Computed values

## AcS2 (space group C2/m)
DFT (r2SCAN) results
density: 5.86 g/cm3
E_hull (compound itself excluded from the hull): 78 meV per atom
cohesive energy Ec: 5.23 eV atom⁻¹

## MnGaAlTe3Se (space group Pmn21)
r2SCAN+rVV10 results
density: 4.94 g/cm3
E_hull (compound itself excluded from the hull): 40 meV per atom
cohesive energy Ec: 3.49 eV atom⁻¹

## TaVGe2 (space group C2/m)
DFT (r2SCAN) results
density: 9.17 g/cm3
E_hull (compound itself excluded from the hull): 235 meV per atom
cohesive energy Ec: 5.22 eV atom⁻¹
D(EF): 0.40 per eV per atom

## Sr3VSb3 (space group Cmce)
DFT (r2SCAN) results
density: 4.64 g/cm3
E_hull (compound itself excluded from the hull): 81 meV per atom
cohesive energy Ec: 3.48 eV atom⁻¹

## RuO2(NO2)(NO3) (space group P-1)
r2SCAN+rVV10 results
density: 3.08 g/cm3
E_hull (compound itself excluded from the hull): 153 meV per atom
cohesive energy Ec: 3.99 eV atom⁻¹

## RbFeSiO4 (space group P312, trigonal)
DFT (r2SCAN) results
density: 3.45 g/cm3
cohesive energy Ec: 5.44 eV atom⁻¹

## MoPNSe3 (space group Pmma, orthorhombic)
r2SCAN+rVV10 results
density: 4.47 g/cm3
E_hull (compound itself excluded from the hull): 327 meV per atom
cohesive energy Ec: 3.93 eV atom⁻¹
D(EF): 0.25 per eV per atom

## SrTa3Au (space group Pmma, orthorhombic)
DFT (r2SCAN) results
density: 11.94 g/cm3
E_hull (compound itself excluded from the hull): 96 meV per atom
cohesive energy Ec: 6.06 eV atom⁻¹
D(EF): 0.97 per eV per atom

## Ba4CoS5 (space group P2_1/m, monoclinic)
DFT (r2SCAN) results
density: 4.37 g/cm3
E_hull (compound itself excluded from the hull): 26 meV per atom
cohesive energy Ec: 4.78 eV atom⁻¹

## Sr4Fe6O12Te (space group I-43m)
DFT (r2SCAN) results
density: 3.68 g/cm3
E_hull (compound itself excluded from the hull): 30 meV per atom
cohesive energy Ec: 5.22 eV atom⁻¹

## In8Ti7W9N16 (space group P4/nmm, tetragonal), no spin
DFT (r2SCAN) results
density: 9.35 g/cm3
cohesive energy Ec: 5.86 eV atom⁻¹
D(EF): 0.328 per eV per atom

## Ba3NiTe4 (space group Pmmn, orthorhombic)
DFT (r2SCAN) results
density: 5.43 g/cm3
E_hull (compound itself excluded from the hull): 40 meV per atom
cohesive energy Ec: 4.08 eV atom⁻¹
D(EF): 0.12 per eV per atom

## AgCu2SbS4 (space group I-42m)
DFT (r2SCAN) results
density: 4.83 g/cm3
E_hull (compound itself excluded from the hull): 18 meV per atom
cohesive energy Ec: 3.39 eV atom⁻¹

## CsSrFe3O6 (space group P2_1, monoclinic)
r2SCAN+U results
density: 3.99 g/cm3
E_hull (compound itself excluded from the hull): 36 meV per atom

## Mg5P2Te2 (space group P4_2/nmc, tetragonal)
r2SCAN+rVV10 results
density: 3.03 g/cm3
E_hull (compound itself excluded from the hull): 50 meV per atom
cohesive energy Ec: 3.21 eV atom⁻¹

## MgCoTe3 (space group P2_1, monoclinic)
r2SCAN+rVV10 results
density: 5.92 g/cm3
E_hull (compound itself excluded from the hull): 49 meV per atom
cohesive energy Ec: 3.34 eV atom⁻¹
D(EF): 0.19 per eV per atom